DFT results

C54 TiGe2(001) surface in Fddd, 13.1 Å thick layer; DFT-LDA; D(E) averaged from about 0.2 eV below to about 0.2 eV above E_F: 0.719 states/eV per atom
Pt3NiSi4 in P21/m, (010) surface, 5.3 Å film; DFT (PBEsol); D(E) averaged from about 0.2 eV below to about 0.2 eV above E_F: 0.449 states/eV per atom
rhombohedral TiTaC2 in R-3m; RPBE; D(E) averaged from about 0.2 eV below to about 0.2 eV above E_F: 0.296 states/eV per atom; mean magnitude of the group velocity on the Fermi surface: 6.760 10⁵ m/s
monoclinic CoCu(100) surface in C2/m, 4.0 Å thick layer; vdW-DF-cx; D(E) averaged from about 0.2 eV below to about 0.2 eV above E_F: 0.906 states/eV per atom; spin polarisation of the electronic states near the Fermi level: -64.13 %; max. atomic spin moment m_s: 1.668 μB
TaInSe2 in P-6m2, (11-20) surface, 6.8 Å film; DFT (PBEsol); D(E) averaged from about 0.2 eV below to about 0.2 eV above E_F: 0.444 states/eV per atom
orthorhombic NbPS(001) surface in Immm, 6.0 Å thick layer; DFT (PBE); D(E) averaged from about 0.2 eV below to about 0.2 eV above E_F: 0.473 states/eV per atom
cubic Rb2OsBr6 in Fm-3m; r2SCAN meta-GGA; D(E) averaged from about 0.2 eV below to about 0.2 eV above E_F: 0.568 states/eV per atom; spin polarisation of the electronic states near the Fermi level: -100 %; max. atomic spin moment m_s: 1.234 μB
cubic NiSi2(111) surface in Fm-3m, 15.5 Å thick layer; PW91; D(E) averaged from about 0.2 eV below to about 0.2 eV above E_F: 0.322 states/eV per atom